When Nb on Zr's site next to Si on Zr's site in monoclinic ZrO2 (P21/c) (charge +1, C1 symmetry) is calculated with r2SCAN, the ⟨d(Si–O)⟩ over 3 O neighbors of the defect Si is 1.659 Å and the total magnetic moment (spin contribution) is 0 Bohr magnetons.